- TaN (P-62m, No. 189), substitutional Ag impurity at the N site: DFT (r2SCAN) (remark: not checked against measurements; may not be converged with the cell's size) defect formation energy of dissolved Ag, chemical potentials set by bulk Ag and N2 10.69 eV